Simulation summary

* AgIn(SO₄)₂ (space group C2/m): DFT-r2SCAN mean electron mass 0.50 electron masses
* olivine-type Mg₂GeSe₄: DFT-r2SCAN mean electron mass 0.50 electron masses